{"formula": "CeSc₂In₉(BO₃)₁₂", "sg": "P3̄, no. 147", "xc": "r²SCAN", "formation energy [eV/atom]": -2.53}